| crystal | symmetry | system | theory | remark | result |
|---|---|---|---|---|---|
| Co<sub>6</sub>SiSb | P4/mmm | -2.25% uniaxial strain along [001] | r²SCAN | - | density of states N(E) averaged over approximately E<sub>F</sub> ± 0.2 eV 0.854 states/eV per atom; DOS spin polarization near E<sub>F</sub> -66.15 %; max. atomic spin moment m<sub>s</sub> 1.870 μ_B |
| TlInCl6 | C2 | -2.4% biaxial strain in the (001) plane | HSE06+D3 | doubtful | hole effective mass (harmonic mean over directions) 2.150 m_0 |
| NbMo<sub>15</sub> intermetallic | Pm-3m | - | r²SCAN | - | average volume per atom 15.7 Å³/atom |
| UReB<sub>3</sub> (uranium rhenium boride) | P6<sub>3</sub>/mmc | - | r²SCAN | without LO-TO splitting | highest-frequency Γ mode without LO–TO splitting 958 1/cm |
| MgIr<sub>2</sub>Pb<sub>2</sub> intermetallic | Pmmn | - | MS1 | - | density of states N(E) averaged over approximately E<sub>F</sub> ± 0.2 eV 0.436 states/eV per atom |
| NiPd<sub>2</sub>CuSn<sub>4</sub> intermetallic | C2/m | - | PBEsol | - | elastic Debye temperature θ<sub>D</sub> 255.9 K |
| Fr2NaLiTe2 | P-4m2 | - | SOGGA11-X | - | calculated E<sub>g</sub> 4.03 eV |
| Sc<sub>2</sub>O<sub>3</sub> (scandium oxide) | P-3m1 | - | PBEsol | - | ΔE relative to R-3c 74.25 meV/atom |
| InAlPSb | P-4m2 | - | PBEsol | - | ΔE<sub>f</sub> -0.17 eV atom⁻¹ |
| CrNbO<sub>3</sub> (chromium niobium oxide) | R-3 | - | PBEsol | - | average volume per atom 10.4 Å³/atom |
| Pb<sub>4</sub>SnSe<sub>2</sub>Te<sub>3</sub> | Imm2 | - | WC | doubtful | hole effective mass (harmonic mean over directions) 0.098 m_0 |
| Zr<sub>3</sub>TaC<sub>2</sub>N<sub>2</sub> | R-3m | - | PET-OMat-S (machine-learned potential) | - | elastic stiffness c44 175.0 GPa; Poisson's ratio (Voigt–Reuss–Hill average) 0.241; longitudinal sound velocity v<sub>l</sub> (polycrystalline) 7.229 km/s; S-wave velocity of the polycrystalline material 4.220 km/s; elastic Debye temperature θ<sub>D</sub> 606.9 K |
| KFeP | P4/nmm | at 1.5 GPa | BLYP | - | density of states N(E) averaged over approximately E<sub>F</sub> ± 0.2 eV 0.551 states/eV per atom |
| Ti2Cu3 | I4/mmm | +1.5% shear strain between [001] and [100] | PBEsol | - | mean nearest-neighbour distance 2.562 Å; distance from titanium to the closest atom in its first coordination shell 2.591 Å; maximum first-shell bond length around titanium 3.090 Å |
| Li<sub>2</sub>CdSiSe<sub>4</sub> | Pmn2<sub>1</sub> | - | PBEsol | doubtful | hole effective mass (harmonic mean over directions) 0.842 m_0 |
| AgSnGe<sub>2</sub>Te<sub>4</sub> | P2/m | - | PET-OMat-S (machine-learned potential) | - | K<sub>0</sub> 48 GPa |